Calculated properties

formula  symmetry  method  result
RaYbAgS3  C2/m  r2SCAN  silver 4d density of states at the Fermi energy per eV per silver atom 0.50; radium 6d density of states at the Fermi energy per eV per radium atom 0.052; ytterbium 5d density of states at the Fermi energy per eV per ytterbium atom 0.057; ytterbium 4f density of states at the Fermi energy per eV per ytterbium atom 2.49; sulfur 3p density of states at the Fermi energy per eV per sulfur atom 0.53
VMnGa2  No. 123  r2SCAN  average interband ε₂ between 800 and 2500 nm 40
CuAu6In  No. 38  r2SCAN  heat of formation -0.06 eV per atom
La4BiPTe2  P2/m  r²SCAN+rVV10  absorption cross section per particle volume (C_abs/V) for a small sphere immersed in water, 400 to 700 nm 9.3 μm²/μm³; absorption cross section per particle volume (C_abs/V) for a small sphere immersed in water, 700 to 1350 nm 13 μm²/μm³
Li2CuRuF8  No. 65  r²SCAN+U  Cu 3d PDOS per atom integrated over occupied states 9.1; centroid of the occupied Cu 3d PDOS (E_VBM = 0) -3.62 eV; Ru 4d PDOS per atom integrated over occupied states 5.6; centroid of the occupied Ru 4d PDOS (E_VBM = 0) -3.84 eV; F 2p PDOS per atom integrated over occupied states 5.6; centroid of the occupied F 2p PDOS (E_VBM = 0) -4.38 eV
Cr2Th3N6  No. 139  r2SCAN  average volume per atom 13.2 Å³ per atom
TaPd12Al3  No. 123  r2SCAN  G 69.7 GPa; elastic modulus (E) 186 GPa; Poisson's ratio 0.34; density 10.9 g/cm^3; bulk modulus B 188 GPa; universal anisotropic index 1.2
Au2Zn3  Fdd2  r2SCAN  Au 5d PDOS per atom integrated over occupied states 9.8; barycentre of the filled part of the Au 5d band referenced to the Fermi energy -5.51 eV; Zn 3d PDOS per atom integrated over occupied states 10; barycentre of the filled part of the Zn 3d band referenced to the Fermi energy -8.20 eV
YMnInSe3  No. 11  r²SCAN+rVV10  heat of formation -1.26 eV per atom
Ag2AuSbTe4  No. 10  r²SCAN+rVV10  silver 4d density of states at the Fermi energy per eV per silver atom 0.097; gold 5d density of states at the Fermi energy per eV per gold atom 0.17; antimony 5s density of states at the Fermi energy per eV per antimony atom 0.11; antimony 5p density of states at the Fermi energy per eV per antimony atom 0.11; tellurium 5s density of states at the Fermi energy per eV per tellurium atom 0.011; tellurium 5p density of states at the Fermi energy per eV per tellurium atom 0.48
NiIrF6  No. 163  r²SCAN+U  net spin moment 0.38 μB per atom
La8AgIn2  Immm  r2SCAN  bulk resistivity times mean free path along the axis where the product is largest 25.6 ×10⁻¹⁶ Ω m²